Calculated properties

Cu2WTe4 [P-42m]; r2SCAN and r2SCAN+rVV10; ε$_{inf}$ 9.19; ionic contribution to the dielectric constant 0.71; refraction index 3.03; birefringence 0.337; normal-incidence reflectivity from ε$_∞$ 0.254; high-frequency polarizability α$_∞$ 34.6 Å³ per formula unit